We ran r2SCAN+rVV10 on a surface Si atom (bonded to 3 Si, and to Cl of the adsorbate; 0.3 Å below the adsorbate-free surface's top heavy atom; one of 3 alike) beside reacted MoCl5 (split into Cl3Mo (on Si) and 2 × Cl (on Si)) on bare Si(100) in the p(2×2) buckled-dimer reconstruction (adsorption density 0.85 nm⁻²) (remark: other products may be lower) and found that its smallest bond length d(Si–Si) is 2.36 Å, its upper end of the Si–Si bond-length range is 2.42 Å and its Si–Cl bond length to the adsorbate is 2.07 Å.